Computed values

Q: What does HSE06 on r2SCAN geometries give for an O atom (bonded to 4 In at 2.10 to 2.26 Å) in amorphous In2O3 (defect-free, quenched sample 5) (remark: such values missed their lab check; a learned potential made the glass)?
A: The ¹⁷O quadrupolar coupling constant C_Q is -1.29 MHz.

Task: estimate the transition-state theory with Eckart tunneling on PBE0-D3(BJ)//ωB97X-D3(BJ) result for the gas-phase ligand exchange NbCp(CO)4 + Al(CH3)3 → Nb(CH3)(CO)4 + Al(CH3)2Cp (remark: not checked against measurements; part of the path wasn't followed, so the barrier may be higher).
Answer: log10(k∞/cm³ molecule⁻¹ s⁻¹) at 100 °C -42.1, log10(k∞/cm³ molecule⁻¹ s⁻¹) at 200 °C -34.9, log10(k∞/cm³ molecule⁻¹ s⁻¹) at 300 °C -30.9 and log10(k∞/cm³ molecule⁻¹ s⁻¹) at 400 °C -28.6

Q: What does DFT-PBEsol give for the band of the twist of CH2 bonded to C and three Mo (mixed with the antisymmetric deformation of CH3 bonded to C; rock of CH3 bonded to C; one mode per cell) at the reacting site after the step ZnEt2 → ZnEt* + Et* on bare molybdenum (110) substrate (1.1 nm² cell) (remark: not checked against measurements; the product may have lower forms)?
A: The infrared intensity per cell for polarization perpendicular to the surface is 0.0 km/mol.

Task: estimate the r2SCAN+rVV10 on rev-vdW-DF2 geometries result for an ordered monolayer of C6H6O (R-OH → RO* + ½ H2, R = phenyl) on adsorbate-free Al(111) surface (4.84 molecules per nm², 2 per cell) (remark: not checked against measurements; a thicker slab binds a little more weakly).
Answer: monolayer formation energy per molecule from the uncoated substrate and the vapor (negative values favorable) -1.41 eV